DFT results

PBEsol predicts that Co-site Rh (RhCo) in gold cobalt sulfide AuCoS₂ (space group P6₃/mmc) (1 in 8) has a substitution energy E_sub of 0.15 eV.

r2SCAN+SOC gives Nb-site Ti (TiNb) (next to 12 Nb, 1 Pd and 1 W) in intermetallic Nb₆WPd (space group I4/mmm) (1 in 24) (remark: doubtful: it includes the strain energy of another functional's geometry) a substitution energy E_sub of -0.05 eV.

HSE06 predicts that Ta-site Re (ReTa) in M-type GdTaO₄ (space group C2/c) (1 in 4) (remark: doubtful: it includes the strain energy of another functional's geometry) has a substitution energy E_sub of 5.84 eV.

r2SCAN+D3(BJ) gives Sr-site Ca (CaSr) in barium strontium scandium oxide BaSr₂Sc₂O₆ (space group I4/mmm) (1 in 6) (remark: doubtful: it includes the strain energy of another functional's geometry) a substitution energy E_sub of 0.28 eV.

LDA predicts that Sn-site Pb (PbSn) (site 2 of 2) in intermetallic CaPd₁₂Sn₃ (space group P4/mmm) (1 in 6) (remark: doubtful: it includes the strain energy of another functional's geometry) has a substitution energy E_sub of 0.97 eV.

LDA gives Pd-site Pt (PtPd) in intermetallic PdCuZn₂ (space group P4/mmm) (1 in 8) (remark: doubtful: it includes the strain energy of another functional's geometry) a substitution energy E_sub of -0.11 eV.

AM05 predicts that S-site Te (TeS) (next to 2 Cu and 2 Ge) in Cu₂GeS₃ (space group Imm2) (1 in 15) (remark: doubtful: it includes the strain energy of another functional's geometry) has a substitution energy E_sub of 0.69 eV.

LDA predicts that Nb-site W (WNb) in tantalum niobium nitride TaNbN (space group P3̄m1) (1 in 8) (remark: doubtful: it includes the strain energy of another functional's geometry) has a substitution energy E_sub of 1.25 eV.

LDA gives Ru-site W (WRu) in intermetallic Ru₂Al₃ (space group I4/mmm) (1 in 10) (remark: doubtful: it includes the strain energy of another functional's geometry) a substitution energy E_sub of 2.25 eV.

r2SCAN predicts that Pt-site Bi (BiPt) (site 1 of 2) in Ni3Ti-type TiPt₃ (1 in 24) has a substitution energy E_sub of 3.13 eV.

BLYP predicts that Zn-site Au (AuZn) (8-fold site) in intermetallic Ca₄Zn₃Sn (space group R3̄m) (1 in 12) (remark: doubtful: it includes the strain energy of another functional's geometry) has a substitution energy E_sub of -1.25 eV.

r2SCAN gives Ga substituting for Si in FeAl6Si2 (space group P-62m) (1 in 6) a substitution energy E_sub of 0.01 eV.

r2SCAN gives Ge-site Re (ReGe) in thortveitite-type Sc₂Ge₂O₇ (space group C2/m) (1 in 6) (remark: doubtful: two programs disagree under PBEsol) a substitution energy E_sub of 3.19 eV.

PBEsol gives Sn-site Bi (BiSn) in MgSnPAs (space group I2₁2₁2₁) (1 in 8) a substitution energy E_sub of 1.21 eV.

PET-OMat-S (machine-learned potential) gives Sn substituting for Cr (8-fold site) in Cr4VTe8 (space group P-3m1) (1 in 8) a substitution energy E_sub of 0.34 eV.

r2SCAN+SOC predicts that As-site Ge (GeAs) in ordered InP₀.₅As₀.₅ (space group P4/mmm) (1 in 8) (remark: doubtful: it includes the strain energy of another functional's geometry) has a substitution energy E_sub of 0.91 eV.

HSE06 gives Zn-site Ag (AgZn) in intermetallic BaCaZn (space group P4/nmm) (1 in 8) a substitution energy E_sub of -0.09 eV.

BLYP predicts that Ga-site Pb (PbGa) (site 4 of 4) in In₂Ga₄P₅Sb (space group Cm) (1 in 12) (remark: doubtful: it includes the strain energy of another functional's geometry) has a substitution energy E_sub of 1.49 eV.

PET-MAD-S 1.6 (machine-learned potential) predicts that Mg-site In (InMg) in intermetallic Mg₂HfPd₉ (space group P4/mmm) (1 in 4) has a substitution energy E_sub of -0.03 eV.

BEEF-vdW gives P-site Te (TeP) in ordered GaP₀.₂₅As₀.₇₅ (space group P4̄m2) (1 in 4) (remark: doubtful: it includes the strain energy of another functional's geometry) a substitution energy E_sub of 0.93 eV.

HSE06 predicts that In-site Se (SeIn) in thortveitite-type In₂Si₂O₇ (1 in 6) (remark: doubtful: it includes the strain energy of another functional's geometry) has a substitution energy E_sub of 5.75 eV.

SG4 gives Ca-site Ta (TaCa) (8-fold site) in calcium iridium silicide Ca₃Ir₂Si₄ (space group C2/m) (1 in 9) (remark: doubtful: it includes the strain energy of another functional's geometry) a substitution energy E_sub of 1.81 eV.

r2SCAN predicts that O-site S (SO) in Rb₂PdN₂O₄Cl₂ (space group Cmce) (1 in 16) has a substitution energy E_sub of 1.85 eV.

vdW-DF-C09 gives Nb-site Ca (CaNb) in ferroelectric LiNbO₃ (space group R3c) (1 in 8) (remark: doubtful: it includes the strain energy of another functional's geometry) a substitution energy E_sub of 7.49 eV.